According to HSE06, cubic cadmium iridium telluride CdIr₂Te₄ (Fd3̄m) (temperature: 300, grain: 50) has a HSE06 lattice thermal conductivity κ_lat in the c direction at 300 K from the phonon Boltzmann equation of 12.68 W m-1 K-1 and a bulk-normalised phonon thermal conductivity κ_ph/κ_ph,bulk at grain size d = 50 nm and T = 300 K (HSE06) of 26 %. At the HSE06 level, orthorhombic cesium barium copper oxide CsBaCuO₂ (Pnma) (temperature: 300) shows a HSE06 lattice thermal conductivity κ_lat in the c direction at 300 K from the phonon Boltzmann equation of 1.73 W m-1 K-1. At the HSE06 level, tetragonal Ga₂ZnGeP₄ (I4̄) (temperature: 300) shows a HSE06 lattice thermal conductivity κ_lat in the c direction at 300 K from the phonon Boltzmann equation of 57.64 W m-1 K-1. According to HSE06, SnGe2O6 (P-31m) (temperature: 300) has a HSE06 lattice thermal conductivity κ_lat in the c direction at 300 K from the phonon Boltzmann equation of 30.81 W m-1 K-1.